Computed values

compound & space group & system & method & remark & result \\
\hline
Zn2Ag2SrBa & P-3m1, #164 & - & HSE06 & without LO-TO splitting & ω_max(Γ) 127 1/cm \\
Ba4SbTe2Cl & I4/mmm, #139 & - & r2SCAN+D3(BJ) & - & volume 41.8 A^3/atom \\
BeMgCd4Se5Te & Cm, #8 & - & HSE06 & - & lowest zone-center optical phonon frequency (negative if imaginary) 35.61 1/cm \\
SnAu4Sb & P4mm, #99 & - & r²SCAN & doubtful: it relaxed to a cell whose proportions differ from the given one's by over 8% & volume 20.9 A^3/atom \\
AlAu2Ag & P6_3/mmc, #194 & - & PBEsol & - & DOS near E_F (about ±0.2 eV) 0.334 states/eV per atom; Voigt–Reuss–Hill shear modulus 33.85 GPa; Hill-averaged Young's modulus 93.45 GPa; second-order elastic constant C11 178.2 GPa; second-order elastic constant C12 120.3 GPa; second-order elastic constant C13 102.0 GPa \\
NbRh2Cu & P4/mmm & - & HSE06 & - & volume 13.9 A^3/atom \\
GaAl3As3Bi & R3m & - & PBEsol & doubtful: the gap is so narrow that the bands may be inverted & directionally averaged hole effective mass (harmonic mean) 0.089 m0 \\
Ga2Sc3N5 & R3m & - & LDA & - & average electron effective mass 0.25 m0 \\
Mn2Fe2Ni & I4mm & +0.5% uniaxial strain along [001] & r²SCAN & - & DOS near E_F (about ±0.2 eV) 0.594 states/eV per atom; spin polarization near the Fermi level -52.25 %; largest single-site spin moment (m_max) 3.849 Bohr magnetons; strain energy per atom 0.227 meV per atom; tension-positive uniaxial stress 0.581 GPa \\
SbTeCl & C2/m, #12 & - & LDA & without LO-TO splitting & ω_max(Γ) 190 1/cm \\
ZnMgSi2P4 & I-4, #82 & - & PBEsol & - & average electron effective mass 0.33 m0 \\
HgAg2GeS2Se2 & C2, #5 & - & r²SCAN & doubtful & directionally averaged hole effective mass (harmonic mean) 0.292 m0 \\
Nb5Pb3 & Cmmm & - & rSCAN & - & DOS near E_F (about ±0.2 eV) 0.658 states/eV per atom \\
ε1-Cu3Ge & Pmmn & -1% uniaxial strain along [001] & PBEsol & - & volume 12.2 A^3/atom \\
Hg2SnTeSSe & P2_1, #4 & - & WC & doubtful: it includes the strain energy of another functional's geometry & enthalpy of formation -0.22 eV per atom \\
IrMoVTa & F-43m, #216 & - & PET-OMat-S (machine-learned potential) & - & Voigt–Reuss–Hill shear modulus 93.60 GPa; Hill-averaged Young's modulus 248.4 GPa; second-order elastic constant C11 373.3 GPa; second-order elastic constant C12 172.6 GPa; second-order elastic constant C44 89.36 GPa; VRH Poisson's ratio 0.327 \\
In2V3TiC2 & P3m1, #156 & - & PET-MAD-S 1.6 (machine-learned potential) & - & Voigt–Reuss–Hill shear modulus 88.35 GPa; Hill-averaged Young's modulus 216.8 GPa; second-order elastic constant C11 248.9 GPa; second-order elastic constant C12 76.91 GPa; second-order elastic constant C13 75.97 GPa; second-order elastic constant C33 236.8 GPa \\
Zn2AgBO4 & I-42m, #121 & - & PBEsol & - & calculated direct band gap 1.259 eV \\
Al4PAs2Sb & R3m, #160 & - & PET-MAD-S 1.6 (machine-learned potential) & - & enthalpy of formation -0.51 eV per atom \\
InAl5AsSb5 & P3m1 & at 6 GPa & rSCAN & - & calculated direct band gap 1.171 eV \\
Ni2Te & Cmcm, #63 & +0.5% biaxial strain parallel to (010) & rVV10 & without LO-TO splitting & ω_max(Γ) 253 1/cm \\
Zr2MoPt & Fm-3m & - & SevenNet-l3i5 (machine-learned potential) & - & volume 18.5 A^3/atom \\
V3Se2 & I4/mmm, #139 & - & rVV10 & - & volume 17.1 A^3/atom \\
TeSe3O8 & C2 & - & r2SCAN+D3(BJ)-ATM & - & directionally averaged hole effective mass (harmonic mean) 2.457 m0 \\